- F4̄3m zinc sulfide (110) with a F4̄3m boron arsenide (110) overlayer: r2SCAN+rVV10 work of separation 0.655 J/m², shortest distance across 1.95 Å, interface dipole 0.357 eV